Calculations on an interstitial nitrogen atom (Nᵢ) in wurtzite zinc oxide [P6₃mc] (charge 0, spin 1/2, about Cs symmetry, nucleus: Zn with 1 N at 1.94 Å and 3 O at 1.97 to 1.99 Å, 1.94 Å from the atom with the most spin) with HSE06 (remark: the isotropic part lacks core polarization) yield an a_iso(⁶⁷Zn) of -26.9 MHz and a Zn-67 anisotropic HFCC A_dip (A∥ = A_iso + 2A_dip) of -1.72 MHz.